Calculated properties

| formula | space group | system | theory | remark | result |
|---|---|---|---|---|---|
| Ge4SeS3 | P-1 | interstitial Pt, an ordered alloy, in the growth that favours it most, with chemical potentials relative to the elements of -1.48 eV for Pt | r2SCAN+rVV10 with HSE06 band edges | a lower state may be missing; not converged with the cell's size; not checked against measurements | E_form at the VBM (q = +3) 1.47 eV |
| baddeleyite-type HfO2 | - | As atom occupying an O lattice site (As_O), 4e lattice site, 3 Hf and 1 O in the nearest-neighbour shell, mean separation 2.19 Å, formation energies referenced to the elements in their standard phases | HSE06 | not checked against measurements | E_form at the VBM (q = +3) 0.23 eV |
| alpha-Bi2Se3 | - | P interstitial (P_i), at the chemical-potential limit giving the lowest formation energy, Δμ(P) = 0 eV (elemental reference) | r2SCAN+rVV10 with HSE06 band edges | a lower state may be missing; not checked against measurements | E_form at the VBM (q = +4) 0.35 eV; E_form at the VBM (q = +3) 0.30 eV; E_form at the VBM (q = +2) 1.00 eV; E_form at the VBM (q = +1) 1.60 eV; E_form at the VBM (q = 0) 2.31 eV; E_form at the VBM (q = -1) 2.92 eV |
| AlSb | F-43m | Au on Al's site, in the growth that favours it most, with chemical potentials relative to the elements of -0.42 eV for Au and -0.48 eV for Al | r2SCAN+rVV10 with HSE06 band edges | the defect may not keep this charge in a larger cell; not checked against measurements | E_form at the VBM (q = +1) 2.05 eV |